Calculated properties

Task: estimate the rev-vdW-DF2 result for the band of the Si-O stretch of OH bonded to Si (mixed with the antisymmetric Si-O stretch of OH bonded to Si; the higher in wavenumber of 2 such; 3 modes per cell) at the reacting site after the step O-H* + HfCl4 → O-HfCl3* + HCl on α-quartz SiO2(0001) surface with 9.7 geminal silanols/nm² (cell area 1.4 nm²) (remark: such values missed their lab check in r2SCAN+rVV10; the product may have lower forms).
Answer: intensity-weighted harmonic frequency ΣI_iω_i/ΣI_i 932 cm^-1